Compound, Symmetry, Method, Remark, top zone-centre optical mode [1/cm]
BaZr(AsO4)2, P-3, r²SCAN, has imaginary modes; without LO-TO splitting, 961
monoclinic LaGaZrO5, C2/c, r²SCAN, has imaginary modes; without LO-TO splitting, 800
monoclinic KSn(C2O4)F, P21/c, r2SCAN+rVV10, without LO-TO splitting, 1739
orthorhombic Tl2MnF5·H2O, Cmcm, r2SCAN+U+rVV10, without LO-TO splitting, 3511
hexagonal La3CoWO6S3, P63/m, r²SCAN, without LO-TO splitting, 770
orthorhombic Ca3VN3, Cmcm, r²SCAN, without LO-TO splitting, 776
trigonal SnV2O6, P-31m, r2SCAN+U, without LO-TO splitting, 739
rhombohedral Mg2CoCr3S8, R-3m, r²SCAN, without LO-TO splitting, 405
monoclinic Mg2P2Se6, C2/m, r2SCAN+rVV10, without LO-TO splitting, 497
orthorhombic Rb2MnO3, Cmcm, r2SCAN+U, without LO-TO splitting, 701
tetragonal LaPd2Ga2, P4/nmm, r²SCAN, without LO-TO splitting, 210
NbS3-I, P-1, r2SCAN+rVV10, without LO-TO splitting, 580
orthorhombic BiInSn2S5, Cmc21, r2SCAN+rVV10, has imaginary modes; without LO-TO splitting, 346
ThCr2Si2-type ScCo2Si2, -, r²SCAN, without LO-TO splitting, 490
tetragonal Ag2ZnSiTe4, I-42m, r2SCAN+rVV10, without LO-TO splitting, 348
orthorhombic SrY2S4, Pnma, r²SCAN, without LO-TO splitting, 353